Calculated properties

tetragonal Nb1 Sb1 Ti2 [No. 123] by GGA-PBEsol -> mean atomic volume 17.6 Å³ per atom
orthorhombic nitrosyl chloride (NOCl) [No. 62], at 3 GPa by r2SCAN+D3(BJ) -> mean atomic volume 15.5 Å³ per atom